First-principles data

With HSE06 ΔSCF on r²SCAN geometries, we obtain for an O atom (neighbours Ga at 1.86 Å (which has 4 O), In at 2.12 Å (6 O), In at 2.14 Å (5 O); 2.58 Å from the defect) at interstitial H (charge -1; as H on metal; nearest metals In at 1.8 Å, In at 1.8 Å, Ga at 3.0 Å, Ga at 3.1 Å and In at 3.3 Å) in amorphous In-Ga oxide (In:Ga = 2:1) (remark: not checked against measurements; a learned potential made the glass; usually not the lowest form at this charge; without the cell's charged background, about 0.2 eV higher per unit of positive charge) an O 1s core-level shift (CLS) from the mean O binding energy in the pristine film of -0.71 eV.
Calculations on an O atom (neighbours Zn at 2.00 Å (which has 4 O), Zn at 2.00 Å (3 O), Zn at 2.14 Å (4 O), In at 2.22 Å (6 O); 3.25 Å from the defect) at an O vacancy (charge 0; the missing O was bonded to 4 Zn; nearest metals Zn at 1.6 Å, Zn at 1.8 Å, Zn at 1.8 Å, Zn at 2.2 Å and Zn at 2.7 Å) in amorphous In-Zn-O with In:Zn = 1:5 with HSE06 ΔSCF on r²SCAN geometries (remark: not checked against measurements; a learned potential made the glass; it may ionize in a larger cell) yield an O 1s core-level shift (CLS) from the mean O binding energy in the pristine film of -0.28 eV.
With r²SCAN ΔSCF, we obtain for an O atom (neighbours Ga at 1.85 Å (which has 4 O), Ga at 1.88 Å (4 O), Ga at 1.89 Å (5 O); 3.83 Å from the defect) at an O vacancy (charge +2; the missing O was bonded to 1 In and 2 Ga; nearest metals Ga at 2.1 Å, In at 2.1 Å, Ga at 2.6 Å, Ga at 3.0 Å and In at 3.5 Å) in amorphous phase of In-Ga-Zn-O with 1:4:1 cation stoichiometry (remark: not checked against measurements; a learned potential made the glass; without the cell's charged background, about 0.2 eV higher per unit of positive charge) an O 1s core-level shift (CLS) from the mean O binding energy in the pristine film of 0.63 eV.
Calculations on a vanadium dopant on a titanium site in tetragonal strontium titanate (charge +1, atom: O with 1 V at 1.79 Å, 1 Ti at 2.15 Å and 4 Sr at 2.70 to 2.85 Å, 1.8 Å from the defect) with HSE06 ΔSCF on r²SCAN geometries (remark: such values missed their lab check) yield a ΔE_B(O 1s) relative to the same site in the perfect lattice of 0.49 eV and a ΔE_B(O 1s) relative to the perfect-crystal O site average of 0.49 eV.